{"compound": "CHCHCHCCHO + O → CCHCHCCHO + OH reaction with all species adsorbed on Ir(111)", "method": "optB88-vdW//rev-vdW-DF2", "remark": "the same calculation in rev-vdW-DF2 missed its lab check", "transition-state energy relative to the separately adsorbed reactants [eV]": 1.48}
{"compound": "CH3C(C)CHC(CH)CH3 + O → CH3C(CH)CHC(C)CH2 + OH reaction with all species adsorbed on Ru(10-15)", "method": "rev-vdW-DF2", "remark": "this method missed its lab check", "transition-state energy relative to the separately adsorbed reactants [eV]": 1.32}
{"compound": "CH3C(CH3)O + O → CH3C(CH2)O + OH reaction with all species adsorbed on Mo(110)", "method": "optB88-vdW//rev-vdW-DF2", "remark": "the same calculation in rev-vdW-DF2 missed its lab check", "transition-state energy relative to the separately adsorbed reactants [eV]": 1.44}
{"compound": "elementary step cyclo[CCHCH2CHCHCHCH2CH]* + O* -> cyclo[CCCH2CHCHCHCH2CH]* + OH* on the Rh(111) surface", "method": "r2SCAN+rVV10//rev-vdW-DF2", "remark": "the same calculation in rev-vdW-DF2 missed its lab check; the slab's lower magnetic state isn't used", "transition-state energy relative to the separately adsorbed reactants [eV]": 1.43}
{"compound": "Langmuir–Hinshelwood step AlH(CH3)2* + Ti(N(CH3)2)2Cl2* → AlH(CH3)2Cl* + Ti(N(CH3)2)2Cl* on the Al-terminated Al3Ti(110) facet", "method": "rev-vdW-DF2", "remark": "this method missed its lab check; the program warned about an electronic state", "transition-state energy relative to the separately adsorbed reactants [eV]": 0.60}
{"compound": "elementary step AlH(CH3)2Cl* + TiCl3* → Ti(CH3)Cl3* + AlH(CH3)Cl* on the Al-terminated (110) surface of γ-TiAl", "method": "r2SCAN+rVV10//rev-vdW-DF2", "remark": "the same calculation in rev-vdW-DF2 missed its lab check; a bond is so stretched that an adsorbate may be little more than its pieces; the energy of spin polarization is rev-vdW-DF2's; the slab's lower magnetic state isn't used", "transition-state energy relative to the separately adsorbed reactants [eV]": 0.65}
{"compound": "step H2* + Cl* → HCl* + H* on the (111) facet of Cu", "method": "rev-vdW-DF2", "remark": "this method missed its lab check", "transition-state energy relative to the separately adsorbed reactants [eV]": 1.03}